- Ru(CH3)Cp(CO)2 adsorbed on Ru(0001) precovered with 7.5 NH per nm², periodic surface cell of 1.59 square nanometres: rev-vdW-DF2 (remark: this method missed its lab check on clean surfaces; it may split as it lands; the layer has a lower arrangement that the search missed) weakening of adsorption relative to the clean surface (positive if weaker) 0.65 eV
- polar orthorhombic Hf₀.₅Zr₀.₅O₂ (space group Pca2_1) with 6.25% of the cations replaced by La and 3.12% by W, cell and ions relaxed to zero stress, single Zr₁₅Hf₁₄La₂WO₆₄ SQS cell, single-domain state, 1 along the long axis, 3 along P measured from the fluorite phase: GGA-PBEsol (remark: not checked against measurements) C11 326 GPa, C22 365 GPa, C33 353 GPa, C23 126 GPa, C13 106 GPa, C12 133 GPa
- thermal ALD of CuAl2 on Al/Cu-terminated θ-CuAl2(101) from Cu(P(CH3)3)Cp, then Al(CH3)2Cl, then H2, doses: 10 Pa for 2 s then 100 Pa for 10 s then 100 Pa for 10 s, with 5 s purges: a mean-field microkinetic model on r2SCAN+rVV10//rev-vdW-DF2 (worse than guessing on published processes) (remark: this model missed its lab check; the precursor already loosens a ligand as it lands; the model has no sink for the precursor's carbon, so any that stays limits growth; saturation is unsure, as dense layers rebuild the surface; unlimited, CVD-like growth from an endless supply of gas, off the film's composition, with solid C favoured; the amount may depend on the film's assumed reach; the co-reactant alone keeps depositing its own metal) net Al growth per cycle at 300 °C 520 atoms/nm², net Cu growth per cycle at 300 °C 39 atoms/nm²
- an extra Ga atom in amorphous Al3O3N, charge +2, Fermi level at mid-gap, mean over cells' lowest sites: r2SCAN+rVV10 on r2SCAN geometries (remark: not checked against measurements; a learned potential made the glass) incorporation energy with respect to bulk Ga 1.77 eV, solution energy relative to an isolated Ga atom -1.26 eV
- zinc-blende AlP, Ru_Al center, net charge +1 e: r²SCAN radial distance R of the 4 nearest P atoms from Ru 2.29 angstrom, stretching force constant between ruthenium and each of its 4 nearest phosphorus atoms 9.5 eV/Å²
- zinc-blende GaAs, Be_Ga-Si_Ga complex, minimum-energy configuration at every charge state: HSE formation energy change ΔE_form of the defect in charge state 0 for a -1.5% hydrostatic change in cell volume -117 meV, formation energy change ΔE_form of the defect in charge state 0 for a +1.5% hydrostatic change in cell volume 111 meV, strain-induced change in formation energy of the defect in charge state 0, most favourable orientation, (001) biaxial strain of -2% -184 meV, strain-induced change in formation energy of the defect in charge state 0, most favourable orientation, (001) biaxial strain of +2% 168 meV, ΔE_form (-1% strain, uniaxial stress ∥ [110], q = 0, most stable orientation) -44 meV, ΔE_form (+1% strain, uniaxial stress ∥ [110], q = 0, most stable orientation) 42 meV
- bare W(110) surface, O atom (bonded to C, and to W of the surface; one of 2 alike) of intact adsorbed tricarbonyl(1,3-cyclohexadiene)ruthenium, areal coverage of 0.88 per square nanometer: RPBE ΔSCF on r2SCAN+rVV10 geometries (remark: its lab check passed, but had no case like this; partly dissociated, with a bond stretched by over 18%) BE(O 1s) relative to the Fermi edge with single-line experimental calibration 530.79 eV
- amorphous In-Ga-Zn oxide (In:Ga:Zn = 3:1:2), O atom (bonded to 3 In and 1 Zn; 3.39 Å from the defect) at an O vacancy with one H 3.3 Å away (charge -1; as H on metal; the missing O was bonded to 3 In and 1 Zn; the metals nearest to the vacant site are In at 1.7 Å, In at 2.1 Å, In at 2.5 Å, In at 2.7 Å and Zn at 3.7 Å): HSE06 on r2SCAN geometries (remark: such values missed their lab check; a learned potential made the glass; it may ionize in a larger cell; metals trap two of the electrons, and in HSE06 such forms are almost never as stable as charge +1) ¹⁷O quadrupolar coupling constant C_Q 2.83 MHz